Simulation summary

## alpha-Al2O3 (R-3c), Tc substitutional on Al, charge +2, spin 1, about C1 symmetry, nucleus: Tc with 6 O at 1.85 to 1.99 Å, part of the defect and with the most spin
hybrid DFT (HSE06) results
remark: transition-metal guests' couplings missed their lab check; the orbital term is left out, and may be large
isotropic ⁹⁹Tc hyperfine coupling a: -337 MHz
axial ⁹⁹Tc hyperfine coupling b (A∥ = a + 2b): 64.2 MHz

## amorphous Ga-Zn oxide (Ga:Zn = 1:2), metal with a share of the trapped electrons at an O vacancy holding one H (charge -1; with two electrons trapped on metals)
LAK on r2SCAN geometries results
remark: such values missed their lab check; a learned potential made the glass; some sites may ionize in a larger cell; some sites include a lasting rearrangement of the glass; most sites are probably less stable than at charge +1
size of the quadrupole coupling C_Q of ⁶⁷Zn (mean over 25 sites where that is Zn): 25.3 MHz
size of the quadrupole coupling C_Q of ⁶⁷Zn (lowest of 25 sites where that is Zn): 12.4 MHz
size of the quadrupole coupling C_Q of ⁶⁷Zn (highest of 25 sites where that is Zn): 44.7 MHz
scatter (1σ) of the size of the quadrupole coupling C_Q of ⁶⁷Zn (over 25 sites where that is Zn): 8.9 MHz
size of the quadrupole coupling C_Q of ⁶⁷Zn (mean over the 3 sites where it's bonded to 2 O): 42.2 MHz
size of the quadrupole coupling C_Q of ⁶⁷Zn (mean over the 21 sites where it's bonded to 3 O): 22.8 MHz

## HfZrO4 (Pc), Mg on Hf's site next to W on Hf's site, polar orthorhombic phase, Hf and Zr in alternate (001) planes, charge -2, spin 1, about C1 symmetry, nucleus: Zr with 7 O at 2.07 to 2.31 Å, 3.4 Å from the atom with the most spin
DD-PBE0 on HSE06 geometries results
remark: hardly checked against measurements for such a metal; the isotropic part lacks core polarization
axial ⁹¹Zr hyperfine coupling b (A∥ = a + 2b): -0.51 MHz

## adsorbed SiFN(CH3)2 on Si-terminated Mo5Si3(110)
rev-vdW-DF2 results
remark: this method missed its lab check
formation energy (against CH4(g), NH3(g), SiH4(g), HF(g) and H2(g)): -0.89 eV

## Si(111), with one CH3 on each top Si atom, one impact of a neutral 50 eV Ar atom, incident along the normal, aimed at a point 0.1 Å from the highest Si atom, on a line that passes 0.96 Å from H 2.3 Å above the top and 0.99 Å from H 2.3 Å above the top, slab at 0 K, depths below the host's highest atom, negative above it
r2SCAN molecular dynamics results
remark: one trajectory, not a mean
kinetic energy of the projectile (at 0.8 fs): 50.01 eV
kinetic energy of the projectile (at 5 fs): 49.75 eV
kinetic energy of the projectile (at 9.2 fs): 47.28 eV
kinetic energy of the projectile (at 13.7 fs): 35.61 eV
kinetic energy of the projectile (at 14.7 fs): 32.10 eV
kinetic energy of the projectile (at 19.7 fs): 18.74 eV

## interstitial Si near the interface of Si4O5N2 on Si(001), 1.2 Å into the Si from interface 1, bonded to 1 N + 1 O + 1 Si at charge +2, bonded to 1 N + 3 Si at charge 0, Fermi level at the VBM of Si, against Si
hybrid DFT (HSE06) results
remark: one site in one model; not checked against measurements
formation energy (charge +2): 2.29 eV
formation energy (charge +1): 2.72 eV
formation energy (charge 0): 3.02 eV

## HfN (Fm-3m), Mg impurity, chemical potentials bounded by the elemental phases or spontaneous vacancy formation, competing compounds not considered
optB86b-vdW on r2SCAN geometries results
remark: not checked against measurements
equilibrium activation energy of diffusion as an interstitial, from its most stable site (Hf-rich): 10.79 eV
equilibrium activation energy of diffusion as an interstitial, from its most stable site (N-rich): 12.45 eV

## elementary step Mo(N(CH3)2)4* → Mo(CH3NCH2)(N(CH3)2)3* + H* on a NH-precovered (9.1 nm⁻²) Mo(110) slab, cell cross-section 1.75 nm^2
harmonic transition-state theory on rev-vdW-DF2 results
remark: this method missed its lab check on clean surfaces' barriers; the layer rearranges into a higher form than its reference, and a lower one may exist; the layer has a lower arrangement that the search missed; may be too fast, as any rise to the separated fragments isn't counted
log10 of the forward rate constant in s⁻¹ (200 °C): 9.1
log10 of the forward rate constant in s⁻¹ (300 °C): 9.7
log10 of the forward rate constant in s⁻¹ (400 °C): 10.2